Hf2ZrSnSe6S2 in C2 by r2SCAN+rVV10 => cell volume per atom 25.1 A^3/atom
TiRh4Zn2Mg in P4/mmm, in the TiRh4Zn2Al lattice by PBEsol => 300 K lattice-scattering resistivity in the basal plane 9.116 μΩ·cm, phonon resistivity ρ_ph parallel to c at T = 300 K 9.166 μΩ·cm, total EPC strength λ 0.185, electron mean free path at 300 K 15.20 nm